Calculated properties

Y4Al4O11 (space group Pm), neutral Al vacancy (5-fold site), 38-atom cell; DFT (PBEsol); total spin moment per cell 1 μB; highest spin moment of any atom 0.038 μB
MgCd2Zn3Te6 (space group Pmm2, orthorhombic), As atom occupying a Te lattice site (As_Te) (site 3 of 6), substitution level 1/12; r²SCAN+rVV10 (remark: doubtful); total spin moment per cell 0.407 μB; highest spin moment of any atom 0.064 μB